When In2S3(010) in Cc, monoclinic (InS2-terminated, with InS beneath) is calculated with r2SCAN+rVV10, the isotropic surface stress f (tensile positive) is -0.3 N/m. When Rh vacancy in TiFeRhAl in F-43m (in the growth that favours it most) is calculated with r2SCAN with HSE06 band edges, the formation energy in the 0 charge state with the Fermi level at the valence band maximum is 2.56 eV, the formation energy in the -1 charge state with the Fermi level at the valence band maximum is 2.56 eV, the formation energy in the -2 charge state with the Fermi level at the valence band maximum is 2.57 eV and the formation energy in the -3 charge state with the Fermi level at the valence band maximum is 2.59 eV. We ran DFT-r2SCAN on a dilute C solute on Ge's site in L12 Mn3Ge in Pm-3m (remark: with a chemical potential of -0.48 eV for the replaced atom) and found that its E_sol relative to the pure solute element is 2.76 eV. We ran r2SCAN+rVV10 on BiIn2S4(100) in P4/nnc, tetragonal (terminated by 2 S, with BiIn2 beneath, from the bulk band edges) and found that its conduction band minimum below the vacuum level is 4.22 eV.